DFT results

monoclinic hafnium(IV) oxide, interstitial Rh atom (Rh(i)), charge +2, spin 1/2, about Ci symmetry, nucleus: Hf with 7 O at 2.04 to 2.24 Å, 7.03 Å from the atom with the most spin, mean of 2 alike by r2SCAN on HSE06 geometries => net spin on the atom (in its Voronoi cell) 0.000 electrons